Simulation summary

| Formula | Space group | Case | Method | E_vac − E_VBM [eV] | experiment |
|---|---|---|---|---|---|
| KAu | Fm-3m | (100) surface | r2SCAN | 5.2 | - |
| Ag2 C1 F6 O2 Rh1(001) surface | P-1, no. 2 | - | r2SCAN | 7.2 | - |
| Au1 Bi1 Cs2(001) surface | Cmcm, no. 63 | - | r2SCAN | 1.5 | - |
| O5 P1 Sb1(110) surface | C2/c, no. 15 | - | r²SCAN+rVV10 | 9.3 | - |
| K6 Mg1 Pb1 S12 Sc4(131) surface | P2/m, no. 10 | - | r2SCAN | 4.9 | - |
| Na2HgTe2 | I-42d | (110) surface | r²SCAN+rVV10 | 5.2 | - |
| Ba1 C1 O3(10-14) surface | R-3c, no. 167 | - | r2SCAN | 4.9 | - |
| wurtzite LiCl(10-10) surface | - | - | r2SCAN | 7.8 | - |
| NaBaTaTcO6 | F-43m | (110) surface | r2SCAN | 4.9 | - |
| Ge3 Se1 Te2(10-12) surface | P-3m1, no. 164 | - | r²SCAN+rVV10 | 4.4 | - |
| Be4 Li2 P2 Si1(001) surface | I4/mmm, no. 139 | - | r2SCAN | 2.6 | - |
| PON | I212121 | (100) surface | r²SCAN+rVV10 | 8.7 | - |
| BaB4O7 | Pmn21 | (010) surface | r2SCAN | 6.1 | - |
| Cr1 Mn2 S3(100) surface | Ibam, no. 72 | - | r2SCAN | 5.3 | - |
| 3C-SiC(110) surface | F-43m, no. 216 | - | r²SCAN+rVV10 | 5.7 | SiC (cubic, F-43m): ionisation energy = 7 eV (photoemission threshold) |
| La1 Mo1 N3(11-20) surface | R3c, no. 161 | - | r2SCAN | 5.4 | - |
| O6 Sc2 Sr3(111) surface | Cmce, no. 64 | - | r2SCAN | 4.7 | - |
| Al2 Cu1 N4 P1(010) surface | Pc, no. 7 | - | r2SCAN | 4.3 | - |
| rocksalt CaS(100) surface | Fm-3m, no. 225 | - | r2SCAN | 5.1 | - |
| Ag1 Br2 Cs1(010) surface | Cmcm, no. 63 | - | r2SCAN | 5.0 | - |
| O2 Si1(11-20) surface | P6222, no. 180 | - | r2SCAN | 8.1 | O2 Si1 (amorphous): ionisation energy = 9.4 eV |
| Be5 Ca1 P4(11-20) surface | R3m, no. 160 | - | r2SCAN | 4.5 | - |
| Br1 Cr1 S1(001) surface | Pmmn, no. 59 | - | r²SCAN+rVV10 | 6.4 | - |
| MnSO4 | Cmcm | (011) surface | r²SCAN+U | 7.2 | - |